crystal; space group; system; method; result
Y0.25Gd0.75VO4; I41/amd; substitutionally disordered alloy; DFT-r2SCAN; "avg. NN spacing (Gd–O) 2.40 angstrom; avg. NN spacing (Y–O) 2.38 angstrom"
Pd3Si0.5P0.5; Pnma; substitutionally disordered alloy; DFT-r2SCAN; "avg. NN spacing (Pd–Si) 2.44 angstrom; avg. NN spacing (Pd–P) 2.42 angstrom"
Hf0.15Mo0.85Se2; R3m; substitutionally disordered alloy; r2SCAN+rVV10; "avg. NN spacing (Mo–Se) 2.54 angstrom; avg. NN spacing (Hf–Se) 2.63 angstrom"
Mo0.062Al0.938P; F-43m; substitutionally disordered alloy; DFT-r2SCAN; "avg. NN spacing (Al–P) 2.37 angstrom; avg. NN spacing (Mo–P) 2.39 angstrom"
GeS0.5Se1.5; I-42d; substitutionally disordered alloy; r2SCAN+rVV10; "avg. NN spacing (Ge–Se) 2.36 angstrom; avg. NN spacing (Ge–S) 2.24 angstrom"
In0.5Sc1.5Ge2O7; C2/m; substitutionally disordered alloy; DFT-r2SCAN; "avg. NN spacing (Sc–O) 2.13 angstrom; avg. NN spacing (In–O) 2.18 angstrom"
CaFe0.5Ni0.5Si2O6; C2/c; substitutionally disordered alloy; r2SCAN+U; "avg. NN spacing (Ni–O) 2.08 angstrom; avg. NN spacing (Fe–O) 2.13 angstrom"
V0.762Mo0.238Si2; P6222; substitutionally disordered alloy; DFT-r2SCAN; "avg. NN spacing (Mo–Si) 2.61 angstrom; avg. NN spacing (V–Si) 2.57 angstrom"